Calculated properties

- hexagonal lanthanum sesquioxide (P3̄m1), Al_{La}-Hᵢ associate, charge +1, atom: O with 5 La at 2.42 to 2.80 Å, 3.6 Å from the defect: PBEsol ΔSCF on r²SCAN geometries (remark: such values missed their lab check) oxygen 1s core-electron binding energy minus its value at the same site in the defect-free lattice -0.13 eV, O 1s XPS chemical shift vs. the mean of all oxygen sites in the defect-free crystal -0.39 eV
- monoclinic HfO₂(001) film on an amorphous SiO₂ substrate, O atom (bonded to 4 Hf at 2.17 to 2.22 Å; 3.2 Å from the defect's centre; 2.6 Å into the monoclinic HfO2 from the interface) at an O vacancy (charge +1; spin moment 1 μB; 0.8 Å into the monoclinic HfO2 from the interface) in a stack: PBEsol ΔSCF on HSE06 geometries (remark: atoms' shifts narrowly missed their lab check; one small model of the interface; the mean of any spin-split line) change in the same atom's O 1s binding energy on introducing the defect 0.37 eV